DFT results

cubic Ge₃N₄ (I-43d), +1.5% biaxial strain in (111), no Poisson relaxation; DFT-PBEsol; effective mass of electrons 0.19 m_0
tetragonal B₂AsSb (P-4m2); DFT-PBEsol (remark: doubtful); effective mass of electrons 0.30 m_0
monoclinic InGa₅P₃As₃ (Cm), under biaxial strain of -2.25% in the (001) plane; DFT (LDA); effective mass of electrons 0.10 m_0
orthorhombic ZrSiO₄ (Cmmm); DFT-PBE; effective mass of electrons 0.57 m_0